Calculated properties

Q: What does DFT (PBEsol) give for a neutral Ga interstitial in Hf5Ga3 [P63/mcm] (32-atom cell)?
A: The average DOS within approximately ±0.4 eV of the Fermi level is 0.785 states/eV per atom.

Task: estimate the SOGGA result for FeNi<sub>5</sub>(110) [P4/mmm] (6.9 Å thick film) (remark: doubtful: it includes the strain energy of another functional's geometry).
Answer: specific surface energy 2.79 J/m^2

Task: estimate the HISS result for the (010) surface of RuIrCo3 [Imm2] (3.5 Å film).
Answer: computed bandgap 0.00 eV

Q: What does PET-OMat-S (machine-learned potential) give for MgRhZn [I4/mmm]?
A: The C<sub>44</sub> is 9.76 GPa, the VRH Poisson's ratio is 0.390, the aggregate compressional wave velocity V<sub>P</sub> is 4.139 km/s, the transverse sound velocity v<sub>t</sub> of the polycrystalline aggregate is 1.760 km/s and the Debye characteristic temperature from elastic data is 232.8 K.

Task: estimate the PBEsol+DMFT result for MnCu4ZnAl2 [P4/mmm].
Answer: maximum PM-phase persistent d-shell moment 3.090 μ_B and largest equal-time local magnetic moment of any d shell 3.317 μ_B

Task: estimate the GAM result for Zr<sub>3</sub>CoSi<sub>2</sub>(100) [Pnma] (10.5 Å thick film) (remark: doubtful: it includes the strain energy of another functional's geometry).
Answer: specific surface energy 1.97 J/m^2

Q: What does hybrid DFT (HSE06) give for a (001) slab of LaAs<sub>2</sub> (lanthanum diarsenide) [P2<sub>1</sub>/c] (20.3 Å thick film)?
A: The computed direct band gap is 0.903 eV.

Q: What does AM05 give for CaAuSb(11-20) [P6<sub>3</sub>mc] (4.6 Å thick film)?
A: The E<sub>vac</sub> − E<sub>VBM</sub> is 3.62 eV.

Q: What does hybrid DFT (HSE06) give for YGeS(101) [P4/nmm] (10.3 Å thick film) (remark: doubtful)?
A: The electron work function is 4.27 eV.

Task: estimate the SCAN+rVV10 result for K substituting for Ca in CaAl2O4 [P21/m] (1 in 4) (remark: doubtful: the moment doesn't fit the electron count, so bands are partly filled on this k-mesh).
Answer: net spin magnetic moment per cell 0.875 μ_B and largest on-site spin moment 0.100 μ_B

Q: What does DFT (PBEsol) give for MgMnCr<sub>4</sub>Se<sub>8</sub> [I-4m2]?
A: The largest on-site spin moment is 4.120 μ_B.

Task: estimate the WC result for Cu<sub>2</sub>Pd<sub>3</sub>O<sub>8</sub> [Imm2].
Answer: average DOS within approximately ±0.4 eV of the Fermi level 0.425 states/eV per atom

Q: What does DFT (PBEsol) give for Li<sub>5</sub>RuO<sub>4</sub> [C2/m]?
A: The volume per atom is 10.0 Å³ per atom.

Q: What does DD-RSH-CAM give for the C<sub>As</sub> defect (site 2 of 3) in InAl<sub>5</sub>As<sub>6</sub> [P-4m2] (1 in every 12 substituted)?
A: The computed occupied-unoccupied gap is 0.000 eV.

Q: What does vdW-DF-cx give for a two-dimensional structure of In<sub>3</sub>GaTeSe<sub>3</sub> (remark: doubtful: it includes the strain energy of another functional's geometry)?
A: The formation energy from the elements is -0.35 eV per atom.

Q: What does DFT (r2SCAN) give for Pt<sub>2</sub>CuS<sub>4</sub> [P-1]?
A: The unit-cell edge length a is 6.228 angstrom, the unit-cell parameter b is 6.395 angstrom and the c-axis length is 6.937 angstrom.